Calculated properties

With r²SCAN, we obtain for an In atom (bonded to 4 O; 2.50 Å from the defect) at interstitial H (charge -1; as H on metal; nearest metals Zn at 1.6 Å, In at 2.5 Å, Zn at 2.7 Å, Zn at 3.0 Å and In at 3.1 Å) in underdense amorphous InGaZnO4 of density 4.75 g/cm³ (remark: not checked against measurements; a learned potential made the glass; usually not the lowest form at this charge; includes a lasting rearrangement of the glass; without the cell's charged background, about 0.2 eV higher per unit of positive charge; with the core hole its sign may differ) an initial-state In 1s core-level binding energy shift relative to the In average in the defect-free film of 0.10 eV and an initial-state ΔBE(In 1s) vs. the same atom without the defect of -0.12 eV.
Calculations on a self-supporting film (orientation (111), thickness 0.88 nm) of rhodium in Fm-3m, No. 225 (4 ML thick) with r²SCAN yield a relaxed interlayer distance between layers 1 and 2 from the top of 2.163 angstrom, a relaxed interlayer distance between layers 2 and 3 from the top of 2.159 angstrom and a relaxed interlayer distance between layers 3 and 4 from the top of 2.163 angstrom.
Calculations on the reaction Al(CH3)I2* → Al(CH3)I* + I* on Al-terminated Al3Ta(110) with harmonic transition-state theory on rev-vdW-DF2 (remark: this method missed its lab check on barriers) yield a log10 of the forward rate constant in s⁻¹ at 200 °C of 9.2, a log10 of the forward rate constant in s⁻¹ at 300 °C of 9.8, a log10 of the forward rate constant in s⁻¹ at 400 °C of 10.2, a log10 of the reverse rate constant in s⁻¹ at 300 °C, per site at unit coverages of 11.4 and a log10 γ at 300 °C, γ = reaction probability per gas-surface collision of 0.0.
Calculations on the gas-phase dissociative electron attachment e⁻ + Mo(iPrCp)H2 → MoH2 + iPrCp⁻ with PBE0-D3(BJ)//ωB97X-D3(BJ) (remark: not checked against measurements) yield a reaction threshold energy from thermochemistry at 0 K of 1.72 eV.
With r²SCAN with semicore states, we obtain for an O atom (bonded to 4 Zn at 1.90 to 2.11 Å) in amorphous ternary oxide containing indium and zinc in a mole ratio of 2 to 1 (undefected host, quenched structure no. 1) (remark: such values missed their lab check; a learned potential made the glass) a ¹⁷O C_Q of 2.87 MHz.
Calculations on an isolated pair of neutral Fe and Hg atoms (lowest electronic state found, the interaction energy over the bare nuclei's repulsion) with scalar-relativistic r²SCAN (remark: not checked against measurements) yield a screening function at an interatomic distance of 1.4 Å of 0.00154, a screening function at an interatomic distance of 1.5 Å of 0.00109, a screening function at an interatomic distance of 1.6 Å of 0.000760, a screening function at an interatomic distance of 1.8 Å of 0.000346, a screening function at an interatomic distance of 2 Å of 0.000136 and a screening function at an interatomic distance of 2.2 Å of 3.55e-05.
Calculations on gaseous Ta(SiH3)Cl4 (name: tetrachloro(silyl)tantalum) with r²SCAN-D4//ωB97X-D3(BJ) (remark: not checked against measurements) yield a first vertical ionization energy of 9.27 eV, an ionization energy (adiabatic, cation rearranged) of 8.08 eV, a VEA of 1.78 eV, an EA (adiabatic) of 2.23 eV and an anion vertical detachment energy of 2.61 eV.
With vdW-DF2, we obtain for 1,3-dimethylimidazol-2-ylidene adsorbed on bare Mo(110) (0.89 intact molecules per nm²) a shortest C_ads–Mo_surf bond distance of 2.18 angstrom.
With rev-vdW-DF2//r²SCAN+rVV10, we obtain for the reaction Al* + 3 F* + H2(g) → Al vacancy + AlHF2(g) + HF(g) at a top Al atom (originally bonded to 3 F and 3 O) on α-Al2O3(0001) slab with a fluorinated surface holding 10.2 F per nm² (1.37 nm² supercell with the surface rebuilt) (remark: r2SCAN+rVV10 missed its lab check on which materials etch; the starting site has a lower form; the surface has many rebuilt forms, and lower ones may exist) an energy of the overall reaction per atom removed of 5.54 eV.
Calculations on the band of the Si-H stretch of SiH bonded to three Si (one mode per cell) at the reacting site before the step SiH2Cl* → SiH* + HCl(g) (at two bonded surface atoms (Ge-SiH2Cl and Ge-H)) on otherwise hydrogen-terminated Si(110) surface (simulation cell of 1.3 nm²) with rev-vdW-DF2 yield an avg. bond length (stretching bonds) of 1.510 angstrom.
Calculations on a regular O atom near the interface of amorphous HfO2 on amorphous In2O3 (3.0 Å into the amorphous HfO2 from interface 2, total charge +1, reaction: O-H → H on another O, sought towards the channel's middle) with HSE (remark: one path at one site in one model; not checked against measurements) yield an activation energy of the forward reaction of 0.49 eV, a reverse reaction barrier of 0.35 eV and a reaction energy of 0.14 eV.
With HSE06-D3//r²SCAN+rVV10, we obtain for SiMe3(NHSiMe3) adsorbed on bare α-MoO3(010) (0.77 intact molecules per nm²) (remark: not checked against measurements; the gap nearly closes, so it's sensitive to the cell and method) a ΔE_ads (negative means binding) of -0.56 eV.
Calculations on rutile-type TiO2 with 2 Sc and 2 Sb substituted on the Ti sublattice per 8-formula-unit cell (most favorable arrangement found, cell and ions relaxed, space group C2/m, axes referred to ideal rutile, a ≤ b) with LDA (remark: the same calculation in PBEsol on the r2SCAN+rVV10 structure missed its lab check) yield an a-axis high-frequency permittivity ε∞ of 5.68, a high-frequency dielectric constant along b of 5.68 and an optical-frequency dielectric constant for E ∥ c of 6.36.
Calculations on gaseous GaMe3(NH3)⁻ (doublet, in loosely held pieces, anion of: amminetrimethylgallium) with ωB97X-D3(BJ) (remark: the ion is at best metastable) yield a shortest Ga–C distance of 2.041 angstrom and a distance between the gallium and nitrogen atoms of 4.355 angstrom.
With PBE0-D3(BJ) on r²SCAN+rVV10 geometries, we obtain for the reaction B-C + NH3 → B-NH2 + H-C of one molecule with one B-C bond in amorphous SiBCN with 8% H (modelled as Si28B24N54C8H10) (at one 1.64 Å bond picked for a low transition state and for a low product, with the attacked B bonded to 1 N and 2 C, and the leaving C to 2 B and 2 Si at angles of 91°, 117° and 121° to the bond) (remark: the glass is a bond-switching model; this glass's gap and easiest reactions may be those of defects) a computed Eg (Γ point, unreacted cell without the molecule) of 3.82 eV, a computed band gap Eg of the simulation cell (Γ point, pre-reactive complex) of 3.77 eV, a computed Γ-point band gap of the cell at the transition state of 3.61 eV and a computed cell bandgap at the Γ point after the reaction of 3.77 eV.
Calculations on the reaction N-H* + RuCp2 → N-Ru(C5H5)* + CpH (RuCp2 = bis(cyclopentadienyl)ruthenium) at a full inhibitor layer of acetylacetone (enol) (bound by Hacac + NH2* → C5H7O2* + NH3; 3.4 per nm²), less one molecule per cell, on a-Si3N4 with 4.3 NH2/nm² and 4.3 NH/nm² (1.16 nm² supercell, gas pressure 10 Pa) with transition-state theory on rev-vdW-DF2//r²SCAN+rVV10 (remark: not checked against measurements; its edge-sharing tetrahedra may be unusually reactive; one patch of a glass that a learned potential made; the slab has a lower form; with estimated vibrations) yield an activation energy of the reaction from the adsorbed state, from the local Arrhenius slope at 250 °C of 3.47 eV, a log10 of the surface reaction rate constant relative to the adsorbed state, k in s⁻¹, T = 250 °C of -21.7, a log10(k_rev/s⁻¹) at 250 °C of 9.3 and a log10 of the reactive sticking coefficient at 250 °C of -32.8.
With HSE06 on r²SCAN+rVV10 geometries, we obtain for non-polar orthorhombic (Pbcn) HfO2 with Ti on 3.12% of the cation sites (stress-free, one quasi-random Hf31TiO64 cell) (remark: not checked against measurements) a computed band gap (counting any defect levels) of 5.30 eV.
With LAK on r²SCAN geometries, we obtain for an O atom (bonded to 3 Ga; 3.58 Å from the defect) at interstitial H (charge +1; as a hydroxyl; nearest metals Ga at 2.4 Å, Ga at 2.4 Å, Zn at 2.4 Å, Ga at 2.7 Å and Zn at 2.9 Å) in non-crystalline In–Ga–Zn oxide with [In]:[Ga]:[Zn] = 1:2:1 (remark: such values missed their lab check; a learned potential made the glass) a ¹⁷O C_Q of 5.41 MHz.
With PBE0-D3(BJ)//ωB97X-D3(BJ), we obtain for the gas-phase dissociative electron attachment e⁻ + CClBr3 → CClBr2 + Br⁻ (remark: not checked against measurements) a reaction threshold energy from thermochemistry at 0 K of -1.11 eV.
With RPBE, we obtain for indium phosphide in F-43m, No. 216 ((111)[11-2] shear superimposed on a constant hydrostatic tensile stress of 2 GPa, other stress components relaxed, stress and strain relative to the hydrostatic state) (remark: not checked against measurements; another distortion may set in much earlier) an ideal shear strength (first maximum of the true stress) of 4.76 GPa and a γ_eng at τ_peak of 42 %.
With PBEsol ΔSCF on HSE06 geometries, we obtain for a Si atom (bonded to 4 O at 1.61 to 1.64 Å; 2.8 Å from the defect's centre; 5.1 Å into the amorphous SiO2 from the interface) at an O vacancy (charge +2; 4.0 Å into the amorphous SiO2 from the interface) in a stack of SiO2 on 4H-SiC(11-20) (remark: atoms' shifts narrowly missed their lab check; one small model of the interface; the frozen core made Si's shifts 12% too large in test molecules; includes this model's interface dipole) a ΔBE(Si 2p) vs. the interior average of defect-free 4H-SiC of 3.47 eV, an initial-state contribution to the Si 2p core-level shift relative to the mean line position inside defect-free 4H-SiC of 1.97 eV and a Si 2p final-state shift with respect to the mean line in the interior of pristine 4H-SiC of 1.50 eV.
Calculations on a free-standing (001) film of 6 cation layers cut from polar orthorhombic (Pca21) ZrO2 (polar axis c, 1×2 cell, with 3 × (OH⁻ added on the positive face and H⁺ added on the negative face) per 53 Å² cell) with r²SCAN+rVV10 (remark: not checked against measurements) yield a relative change in interlayer spacing from the bulk value for cation layers 1 and 2 (layer 1 at the positive face of the polarisation) of 0.1 %, a relative change in interlayer spacing from the bulk value for cation layers 2 and 3 (layer 1 at the positive face of the polarisation) of 0.2 %, a relative change in interlayer spacing from the bulk value for cation layers 3 and 4 (layer 1 at the positive face of the polarisation) of 0.0 %, a relative change in interlayer spacing from the bulk value for cation layers 4 and 5 (layer 1 at the positive face of the polarisation) of 0.4 % and a relative change in interlayer spacing from the bulk value for cation layers 5 and 6 (layer 1 at the positive face of the polarisation) of 0.1 %.
Calculations on a near-interface Si dangling bond backed by three C, Al2O3 on 4H-SiC(0001) (0.9 Å into the 4H-SiC from interface 1, the Si face, (0001), of 4H-SiC against Al2O3, total charge 0, reaction: Si• + H2 → Si-H + H) with HISS (remark: one path at one site in one model; the end was held apart, and is no minimum; the same calculation in HSE06 missed its lab check) yield a reaction energy of 0.23 eV.
Calculations on the gas-phase dissociative ionization e⁻ + Mo(EtCp)(CO)2 → Mo(CO)2 + EtCp⁺ + 2 e⁻ with ωB97M-V//ωB97X-D3(BJ) (remark: not checked against measurements; a ground state's spin is unsure) yield a reaction threshold energy from thermochemistry at 0 K of 12.41 eV.